Calculated properties

r²SCAN+rVV10 run on NiV2F12 (P-1), sheet, 2 layers finished: mean distance to the nearest neighbour = 1.791 Å, height between the outermost atoms = 15.01 Å, mean spacing of the layers = 8.045 Å
r²SCAN run on Sr3Ga3Ge2TaO14 (P321), neutral O vacancy (next to 1 Ga and 1 Ge), 46-atom cell, from the pure elements finished: formation energy = 4.1 eV
rVV10 run on Mo₄S₂Te₃Se₃ (Pm, no. 6) finished: electron effective mass = 0.65 electron masses
LDA run on FeRh₂Al₃ (P4/mmm, no. 123), (101)-oriented surface, 8.3 Å film finished: work function = 4.5 eV
MS-B86bl run on ScCoPdAl (F-43m), neutral Co vacancy, 32-atom cell, from the pure elements (remark: doubtful: it includes the strain energy of another functional's geometry) finished: formation energy = 0.8 eV
HSE06+D3 run on ScSe2 (P-1), sheet, 3 layers finished: cleavage energy = 0.3 J/m²
SevenNet-0 (machine-learned potential) run on Cu₃AgBr₂Cl₆ (Cm, no. 8) (remark: doubtful: it includes the strain energy of another functional's geometry) finished: energy of mixing from Ag2BrCl3 and Cu2BrCl3 in the Pm structure = -3.147 meV/atom
r²SCAN run on Li₂CuO₂ (C2/m, no. 12), Ni_Li, 1 in 12 finished: lattice constant a = 6.371 Å, lattice constant b = 2.836 Å, lattice constant c = 5.280 Å, mean distance from the doped site to its 4 nearest neighbours = 2.002 Å, change in volume per atom = 1.818 %
DD-r²SCANH run on wolframite-type ScTaO₄ finished: theoretical widest gap near the Fermi level = 6.364 eV, theoretical gap between filled and empty levels = 6.364 eV
GGA-PBEsol run on rhombohedral perovskite LaAlO₃, Eu_La, 1 in 8 finished: net spin moment of the cell = 6 μB, largest spin moment on one atom = 6.157 μB
CHGNet 0.3.0 (machine-learned potential) run on HoPO4 (I41/amd), (110) surface, 7.3 Å film finished: surface energy = 0.8 J/m²
HSE06 run on Ga₃PAs₂ (C222₁, no. 20), (110)-oriented surface, 10.6 Å film finished: electron affinity = 3.7 eV
r²SCAN+SOC run on Ca2AgIn8 (P4/mmm), Ge substituting for In (site 2 of 3), 1 in 32 finished: density of states within about 0.4 eV of the Fermi level = 0.406 states/eV per atom
r²SCAN-L run on Zn₃SiGe₂P₆ (C2, no. 5) (remark: doubtful: it includes the strain energy of another functional's geometry) finished: energy of mixing from ZnGeP2 and ZnSiP2 in the P-4m2 structure = -0.429 meV/atom
GGA-PBEsol run on HgBiAs (P3m1, no. 156), (112̄0)-oriented surface, 10.2 Å film (remark: doubtful) finished: work function = 4.2 eV
PET-MAD-S 1.6 (machine-learned potential) run on Ca₃Mg₂Al₇ (C2/m, no. 12) finished: lowest optical phonon at the zone centre (negative if imaginary) = 100.1 cm⁻¹
r²SCAN+rVV10 run on AgCrTiS₄ (P2, no. 3), neutral Cr_Ti (site 1 of 2), 28-atom cell, from the pure elements finished: formation energy = 2.1 eV
GGA-PBEsol run on orthorhombic CaTiO3 (Pnma) finished: lattice constant a = 5.437 Å, lattice constant b = 7.592 Å, lattice constant c = 5.336 Å; vs experiment: a = 3.81 Å (perovskite, idealised cubic cell, true symmetry lower, on the paper's own axes)
LDA run on Y₂InN (Cmcm, no. 63), (001)-oriented surface, 12.0 Å film (remark: doubtful: it includes the strain energy of another functional's geometry) finished: surface energy = 1.3 J/m²
HSE06 run on HgZn₂SSe₂ (I4̄m2, no. 119), neutral Sᵢ, 30-atom cell, from the pure elements (remark: doubtful: it includes the strain energy of another functional's geometry) finished: formation energy = 1.4 eV
GGA-PBEsol run on HfTi₄C₂N₃ (R3m, no. 160), neutral v_Ti (site 4 of 4), 40-atom cell, from the pure elements finished: formation energy = 6.6 eV
HSE06 run on Ta₃Mo₂ (R3̄m, no. 166) finished: density of states within about 0.4 eV of the Fermi level = 0.634 states/eV per atom
GGA-PBEsol run on ZrTa₃C₄ (I4/mmm, no. 139) finished: density of states within about 0.4 eV of the Fermi level = 0.300 states/eV per atom
HSE06 run on YAu2Al2 (I4/mmm), (100) surface, 8.2 Å film (remark: doubtful: it includes the strain energy of another functional's geometry) finished: surface energy = 1.4 J/m²
GGA-PBEsol run on Mg₃Y₃IrAgCu (P3, no. 143), neutral Ir_Mg, 27-atom cell, from the pure elements finished: formation energy = -0.2 eV
r²SCAN+D3(BJ)-ATM+SOC run on Pt₁₂HfIn₇ (P6̄m2, no. 187), close pair finished: density of states within about 0.4 eV of the Fermi level = 0.253 states/eV per atom
r²SCAN run on Mg₂HfIn (P4/mmm, no. 123), Ge_In, 1 in 8 finished: density of states within about 0.4 eV of the Fermi level = 0.401 states/eV per atom
GGA-PBEsol run on IrCoNiAl3 (Amm2) (remark: without LO-TO splitting) finished: highest zone-center phonon = 388 cm⁻¹
r²SCAN+SOC run on BaMg₂Ag₄Zn (R3̄m, no. 166), Pt_Ag (13-fold site), 1 in 16 finished: density of states within about 0.4 eV of the Fermi level = 0.403 states/eV per atom
HSE03+SOC run on IrIn₂ (I4/mcm, no. 140) finished: density of states within about 0.2 eV of the Fermi level = 0.411 states/eV per atom
r²SCAN run on Al₅NAs₄ (Cm, no. 8) finished: lattice constant a = 12.68 Å, lattice constant b = 3.842 Å, lattice constant c = 9.387 Å
r²SCAN+SOC run on TiAl3-type Pd₃In, Ge_In, 1 in 8 (remark: doubtful: it includes the strain energy of another functional's geometry) finished: substitution energy = 0.7 eV